Simulation summary

Formula	Symmetry	System	Theory	Vacancy-induced change in total magnetic moment [μ_B]
MgZn2Te3	Cc	neutral Zn vacancy	r2SCAN	0.00
Ba2BiInSe5	Cmc21	neutral Se vacancy	r²SCAN+rVV10	0.00
TlCu2TaS4	Ama2, No. 40	neutral vacancy on the S sublattice (V_S)	r2SCAN	0.00
UPd5Al2	I4/mmm	neutral Al vacancy	r2SCAN	-0.49